First-principles data

We ran DFT-PBE on cubic SrF2 in Fm-3m (+0.5% biaxial strain in the (001) plane) and found that its density is 4.145 g/cc, its average distance from each atom to its closest neighbor is 2.538 Å, its shortest F–X distance (X in the first shell) is 2.538 Å, its longest F bond length in the first coordination shell is 2.538 Å and its perpendicular strain ε_⊥ along the (001) normal is -0.334 %. In the lab, unstrained SrF2 (fluorite, Fm-3m) shows a density of 4.24 g/cm³.
When Ni is calculated with DFT-PBEsol, the density is 9.379 g/cc, the average distance from each atom to its closest neighbor is 2.449 Å, the a is 3.464 Å and the avg. NN distance at the Ni site (12 neighbors) is 2.449 Å. As measured, it has a density of 8.9 g/cm³ (cubic, 293 K) and a = 3.524 Å (cubic).
When HfNb7N8 in #65 is calculated with DFT (r2SCAN), the density is 8.994 g/cc, the average distance from each atom to its closest neighbor is 2.181 Å, the a is 6.249 Å, the lattice parameter b is 17.83 Å, the c is 3.119 Å and the avg. NN distance at the Hf site (6 neighbors) is 2.172 Å.
We ran PBE+D3(BJ) on Zr2Se3S in #8 and found that its density is 5.257 g/cc, its average distance from each atom to its closest neighbor is 2.618 Å, its a is 13.58 Å, its lattice parameter b is 3.711 Å, its c is 6.425 Å and its β (conventional cell) is 118.2 °.
When Hf3Sb2S3 in #189 is calculated with DFT-PBE, the density is 7.859 g/cc, the average distance from each atom to its closest neighbor is 2.630 Å, the a is 7.301 Å, the c is 4.006 Å and the avg. NN distance at the Sb site (6 neighbors) is 3.019 Å.
We ran rVV10 on Hf2S3Se in #156 and found that its density is 6.278 g/cc, its average distance from each atom to its closest neighbor is 2.591 Å, its a is 3.698 Å, its c is 11.88 Å and its avg. NN distance at the Hf site (6 neighbors) is 2.603 Å.
We ran DFT-PBEsol on In in #166 and found that its density is 7.300 g/cc. In experiments on In (A6, I4/mmm), the density is 7.31 g/cm³ (298 K).
We ran DFT-PBE on LiTaRu2 in Fm-3m and found that its density is 11.35 g/cc, its average distance from each atom to its closest neighbor is 2.647 Å, its a is 6.112 Å and its avg. NN distance at the Ta site (8 neighbors) is 2.647 Å.
When CsCl-type NiAl (+1.5% isotropic strain within the (001) plane) is calculated with DFT-PBEsol, the density is 6.003 g/cc, the average distance from each atom to its closest neighbor is 2.488 Å, the shortest Al–X distance (X in the first shell) is 2.488 Å, the longest Al bond length in the first coordination shell is 2.488 Å and the perpendicular strain ε_⊥ along the (001) normal is -1.948 %. As measured, unstrained NiAl (Pm-3m) has a density of 5.86 g/cm³.
We ran DFT (r2SCAN) on CuAu-ordered Ga2SbAs in #115 and found that its density is 5.424 g/cc, its average distance from each atom to its closest neighbor is 2.529 Å, its a is 4.174 Å, its c is 5.906 Å and its avg. NN distance at the Sb site (4 neighbors) is 2.616 Å.
We ran DFT-PBE on Sn5STe4 in I4/mmm and found that its density is 6.009 g/cc, its average distance from each atom to its closest neighbor is 3.065 Å, its a is 4.465 Å, its c is 31.49 Å and its avg. NN distance at the Sn site (6 neighbors) is 3.158 Å.
We ran DFT (r2SCAN) on Rb2NaSbCl6 in #225 and found that its density is 2.901 g/cc, its average distance from each atom to its closest neighbor is 2.866 Å, its a is 10.65 Å and its avg. NN distance at the Na site (6 neighbors) is 2.694 Å.
We ran rev-vdW-DF2 on Cd8S3Se3Te2 in P4mm and found that its density is 6.520 g/cc, its average distance from each atom to its closest neighbor is 2.722 Å, its a is 4.023 Å, its c is 23.41 Å and its avg. 1NN shell distance (Cd site) is 2.794 Å.
We ran DFT (r2SCAN) on Zn6SSe3Te2 in #156 and found that its density is 5.266 g/cc, its average distance from each atom to its closest neighbor is 2.458 Å, its a is 4.075 Å, its c is 20.10 Å and its avg. NN distance at the Zn site (4 neighbors) is 2.504 Å.
When cubic Ca2Ge (+3% isotropic strain within the (001) plane) is calculated with DFT-PBE, the density is 2.575 g/cc, the average distance from each atom to its closest neighbor is 3.176 Å, the shortest Ca–X distance (X in the first shell) is 3.176 Å, the longest Ca bond length in the first coordination shell is 3.176 Å and the perpendicular strain ε_⊥ along the (001) normal is -0.845 %.
When half-Heusler HfCoBi is calculated with DFT-PBEsol, the density is 13.01 g/cc, the average distance from each atom to its closest neighbor is 2.645 Å, the a is 6.109 Å and the avg. NN distance at the Hf site (4 neighbors) is 2.645 Å.
When HgInSSe in #187 is calculated with PBE+D3(BJ), the density is 6.494 g/cc, the average distance from each atom to its closest neighbor is 2.701 Å, the a is 4.679 Å, the c is 5.752 Å and the avg. NN distance at the Hg site (3 neighbors) is 2.701 Å.
We ran rev-vdW-DF2 on Sn3GeS8 in #10 and found that its density is 4.273 g/cc, its average distance from each atom to its closest neighbor is 2.532 Å, its a is 6.283 Å, its lattice parameter b is 3.626 Å, its c is 11.69 Å and its β (conventional cell) is 90.14 °.
When GeGa2Se2Te2 in #119 is calculated with DFT (r2SCAN), the density is 6.014 g/cc, the average distance from each atom to its closest neighbor is 2.612 Å, the a is 5.760 Å, the c is 10.41 Å and the avg. NN distance at the Ga site (6 neighbors) is 2.790 Å.
We ran DFT-PBEsol on perovskite RbMnF3 in #221 and found that its density is 4.410 g/cc, its average distance from each atom to its closest neighbor is 2.276 Å, its a is 4.204 Å and its avg. NN distance at the Rb site (12 neighbors) is 2.973 Å. When RbMnF3 (Pm-3m) is measured, the density is 4.317 g/cm³ (cubic perovskite, 300 K, X-ray density) and a = 4.24 Å (cubic perovskite, 300 K, X-ray diffraction).
We ran DFT-PBE on ZrSn2TiO8 in #82 and found that its density is 6.111 g/cc, its average distance from each atom to its closest neighbor is 1.971 Å, its a is 5.063 Å, its c is 10.69 Å and its avg. NN distance at the Ti site (4 neighbors) is 1.877 Å.
When Ag2SiTe3 in #9 is calculated with DFT-PBEsol, the density is 5.911 g/cc, the average distance from each atom to its closest neighbor is 2.590 Å, the a is 7.463 Å, the lattice parameter b is 13.29 Å, the c is 7.450 Å and the β (conventional cell) is 107.6 °.
When YAl4N5 in #87 is calculated with DFT (r2SCAN), the density is 4.552 g/cc, the average distance from each atom to its closest neighbor is 1.975 Å, the a is 6.629 Å, the c is 4.431 Å and the avg. NN distance at the Al site (6 neighbors) is 2.113 Å.
We ran DFT-PBEsol on Sc6TiTe2 in #189 and found that its density is 4.721 g/cc, its average distance from each atom to its closest neighbor is 2.863 Å, its a is 7.616 Å, its c is 4.011 Å and its avg. NN distance at the Ti site (6 neighbors) is 2.718 Å.
We ran DFT-PBEsol on WNbMo2 in #12 and found that its density is 12.25 g/cc, its average distance from each atom to its closest neighbor is 2.736 Å, its a is 5.499 Å, its lattice parameter b is 8.925 Å, its c is 2.749 Å and its β (conventional cell) is 109.6 °.
When NbPtS4 in #164 is calculated with r2SCAN+D3(BJ), the density is 5.983 g/cc, the average distance from each atom to its closest neighbor is 2.430 Å, the a is 3.462 Å, the c is 11.13 Å and the avg. NN distance at the Pt site (6 neighbors) is 2.370 Å.
We ran DFT-PBE on Ni4GeSi3 in #6 and found that its density is 6.451 g/cc, its average distance from each atom to its closest neighbor is 2.305 Å, its a is 5.266 Å, its lattice parameter b is 3.366 Å, its c is 5.688 Å and its β (conventional cell) is 90.11 °.
We ran DFT-PBEsol on TaSiC2 in R3m and found that its density is 7.933 g/cc, its average distance from each atom to its closest neighbor is 1.958 Å, its a is 3.193 Å, its c is 16.58 Å and its avg. NN distance at the Ta site (4 neighbors) is 2.072 Å.
When SnSiO4 in #65 is calculated with DFT-PBE, the density is 5.708 g/cc, the average distance from each atom to its closest neighbor is 1.854 Å, the a is 6.328 Å, the lattice parameter b is 6.506 Å, the c is 2.979 Å and the avg. NN distance at the Si site (6 neighbors) is 1.846 Å.
We ran DFT-PBE on Ir2Co3AgAl6 in #164 and found that its density is 8.733 g/cc, its average distance from each atom to its closest neighbor is 2.536 Å, its a is 4.195 Å, its c is 10.37 Å and its avg. NN distance at the Ir site (8 neighbors) is 2.559 Å.
We ran DFT (LDA) on YAg3C in #221 and found that its density is 8.609 g/cc, its average distance from each atom to its closest neighbor is 2.351 Å, its a is 4.342 Å and its avg. NN distance at the Y site (12 neighbors) is 3.071 Å.
When β-NiZn in #221 is calculated with DFT-PBEsol, the density is 8.995 g/cc, the average distance from each atom to its closest neighbor is 2.459 Å, the a is 2.840 Å and the avg. NN distance at the Ni site (8 neighbors) is 2.459 Å. As measured, NiZn (Pm-3m) has a = 2.91 Å (CsCl type).